Within HSE06+D3, Ga2SeS in Cm is found to have a Debye temperature from elastic constants of 203.6 K. Within GGA-PBEsol, Ni3AgSn2Sb in Cm is found to have a Debye temperature from elastic constants of 280.0 K. trigonal CaBeAsH in P3m1, trigonal was studied in GGA-PBEsol, where its Debye temperature from elastic constants equals 527.4 K. orthorhombic Y2Ni3 in Cmce, orthorhombic (on the lattice of Sc2Ni3) was studied in GGA-PBEsol, where its Debye temperature from elastic constants equals 330.5 K. Within HSEsol, TiAl7 in Fm-3m (remark: doubtful) is found to have a Debye temperature from elastic constants of 440.6 K. orthorhombic YSc2AlN4 in Pmmm, orthorhombic was studied in GGA-PBEsol, where its Debye temperature from elastic constants equals 790.3 K. Within r²SCAN, CsKPb2As2 in P3m1 is found to have a Debye temperature from elastic constants of 154.0 K. Within GGA-PBEsol, monoclinic SrMg3SiN4 in Cm, monoclinic is found to have a Debye temperature from elastic constants of 639.4 K. Within HSE, orthorhombic HfSnO4 in Cmmm, orthorhombic is found to have a Debye temperature from elastic constants of 521.6 K. Within EAM (force field), trigonal CoNiCu in P3m1, trigonal is found to have a Debye temperature from elastic constants of 417.0 K. cubic IrCo in Pm-3m, cubic (on the lattice of IrAl) was studied in r²SCAN, where its Debye temperature from elastic constants equals 343.6 K. Within GGA-PBEsol, TiGaH6 in R-3m is found to have a Debye temperature from elastic constants of 691.9 K. Within PET-OMat-S (machine-learned potential), orthorhombic GeSi4C in Imm2, orthorhombic is found to have a Debye temperature from elastic constants of 602.8 K. tetragonal PtPdCuGa in P4mm, tetragonal was studied in r²SCAN, where its Debye temperature from elastic constants equals 285.3 K. Within GGA-PBEsol, tetragonal ordered Mg0.2Zn0.8S0.2Se0.8 in I-4m2, tetragonal is found to have a Debye temperature from elastic constants of 274.2 K. orthorhombic SrCaCuO2F2 in Cmcm, orthorhombic (on the lattice of SrPbCuO2F2) was studied in GGA-PBEsol, where its Debye temperature from elastic constants equals 412.9 K. Within GGA-PBEsol, tetragonal Fe2GaSi in P4/mmm, tetragonal is found to have a Debye temperature from elastic constants of 583.7 K. monoclinic PtAg2Sn4 in C2/m, monoclinic was studied in HSE, where its Debye temperature from elastic constants equals 213.4 K. orthorhombic CdZr3N in Cmcm, orthorhombic was studied in r²SCAN, where its Debye temperature from elastic constants equals 397.0 K. B4P3Bi in I-42m was studied in r²SCAN, where its Debye temperature from elastic constants equals 697.1 K. Mo4Ru5Ag in C2/m was studied in GGA-PBEsol, where its Debye temperature from elastic constants equals 463.5 K. Within r²SCAN, orthorhombic In2BiSbO8 in Immm, orthorhombic is found to have a Debye temperature from elastic constants of 443.1 K. Within PET-MAD-S 1.6 (machine-learned potential), hexagonal Zr6GeSb2 in P-62c, hexagonal is found to have a Debye temperature from elastic constants of 299.9 K. Within PET-OMat-S (machine-learned potential), rhombohedral MnPt7 in R-3m, rhombohedral is found to have a Debye temperature from elastic constants of 234.1 K. Within HSE, rhombohedral Sr2AsBr in R-3m, rhombohedral is found to have a Debye temperature from elastic constants of 212.2 K. monoclinic Li2Sc2SiS6 in Cc, monoclinic was studied in r²SCAN, where its Debye temperature from elastic constants equals 304.0 K. Within HSE, monoclinic PdAgF4 in C2/m, monoclinic is found to have a Debye temperature from elastic constants of 221.5 K. Cu6GaSb in Pmm2 was studied in AM05, where its Debye temperature from elastic constants equals 333.7 K. orthorhombic TaCoSi in Cmcm, orthorhombic was studied in PET-OMat-S (machine-learned potential), where its Debye temperature from elastic constants equals 474.8 K. Within PET-OMat-S (machine-learned potential), monoclinic Mn3NiAl4 in C2/m, monoclinic (remark: doubtful: it relaxed to a cell whose proportions differ from the given one's by over 8%) is found to have a Debye temperature from elastic constants of 477.1 K. orthorhombic Mg3RuPd2InPb2 in Amm2, orthorhombic was studied in GGA-PBEsol, where its Debye temperature from elastic constants equals 224.2 K. Within r²SCAN, rhombohedral Sr2PdAl in R3m, rhombohedral is found to have a Debye temperature from elastic constants of 139.2 K.